Computed values

Within r2SCAN meta-GGA, an In atom (neighbours O at 2.10, 2.11, 2.12, 2.18 and 2.37 Å; nearest metal Zn at 3.05 Å; 5.3 Å from the defect) at an O vacancy (charge +1; the missing O was bonded to 3 In and 1 Zn; nearest metals In at 1.6 Å, In at 2.0 Å, In at 2.8 Å, Zn at 2.8 Å and Zn at 3.3 Å) in low-density amorphous InGaZnO4 (5.24 g/cm³) (remark: a learned potential made the glass; this form is never the stable one in HSE06) is found to have a net s spin on the atom (in its PAW sphere) of 0.002 electrons, a net p spin on the atom (in its PAW sphere) of 0.003 electrons and a net d spin on the atom (in its PAW sphere) of 0.001 electrons.